Calculated properties

| compound | symmetry | functional | remark | result |
|---|---|---|---|---|
| vanadium tungsten boride (V₂WB₆) | P6/mmm | r2SCAN-L | - | density of states N(E) averaged over approximately E_F ± 0.4 eV 0.456 states/eV per atom |
| copper gallium iron sulfide (Cu₄GaFe₃S₈) | C2 | r²SCAN | not the ground state | density of states N(E) averaged over approximately E_F ± 0.4 eV 0.426 states/eV per atom; spin polarization near E_F -6.22 %; highest spin moment of any atom 3.597 μ_B |